Calculated properties

crystal	case	method	result
gas-phase oxidative addition IrCp(CO) + HBr → IrHCpBr(CO)	-	ωB97X-D3(BJ)	Hirshfeld charge on the Ir in the first reactant 0.03 e; Br-H distance (reacting bond in the second reactant) 1.42 Å; Br-H Mayer bond order (reacting bond in the second reactant) 0.99; Hirshfeld charge on the Br in the second reactant -0.10 e
gas-phase oxygen transfer Ir(hfac)(CO) + N2O → IrO(hfac)(CO) + N2	hfac: hexafluoroacetylacetonate	ωB97X-D3(BJ)	Hirshfeld charge on the Ir in the first reactant 0.16 e; N-O distance (reacting bond in the second reactant) 1.18 Å; N-O Mayer bond order (reacting bond in the second reactant) 1.74; Hirshfeld charge on the N at the reaction site in the second reactant 0.22 e